{"compound": "cubic perovskite rubidium tantalate", "method": "r²SCAN", "density [g/cm³]": 7.96, "energy above competing phases [meV/atom]": 24, "cohesive energy [eV/atom]": 6.25}